Calculated properties

Na5AgGe2S7 (C2/c) / r²SCAN / volumetric mass density 2.92 g cm⁻³ / decomposition energy ΔEd (compound minus competing phases) -5 meV/atom / E_coh per atom 3.41 eV/atom [experiment: Na5AgGe2S7 (monoclinic): density = 2.912 g/cm³ (calculated from lattice parameters)]
monoclinic Ba2SrTeO6 (C2/m, #12) / r²SCAN / average volume per atom 15.9 Å3/atom
AlI3Cl6 (C2/c) / r2SCAN+rVV10 / volumetric mass density 3.22 g cm⁻³ / decomposition energy ΔEd (compound minus competing phases) 6 meV/atom / E_coh per atom 2.48 eV/atom
orthorhombic MoPt5 (Cmmm, #65) / r²SCAN (remark: the magnetic order is undecided) / energy of the lowest non-ferromagnetic order relative to the ferromagnetic state 1 meV per magnetic atom
orthorhombic SnP2O6 (Pbca, #61) / r2SCAN+rVV10 / magnetization M 0.00 Bohr magnetons per atom
Pb2Te3 (C2/c), (001) surface / r2SCAN+rVV10 / specific surface energy 0.37 J m⁻²
NbS3 (P21/m) / r2SCAN+D4 / energy cost of exfoliation per unit area (ΔE_exf) 17.4 meV/Å² / E_exf (no vdW term) 4.29 meV/Å²
tetragonal ordered ZnTe0.5S0.5 (I-42d, #122) / derived from HSE06, and from the study of doping limits (r2SCAN, against HSE06's band edges) / Fermi energy range ΔEF between the two doping limits 2.67 eV